Crystal  Space group  Case  Theory  Remark  ΔH relative to P3221 [meV/atom]
simple cubic selenium  -  under 4 GPa  PBEsol  doubtful  52.20
S  Pm-3m  at 4.5 GPa  PET-OMat-S (machine-learned potential)  -  353.4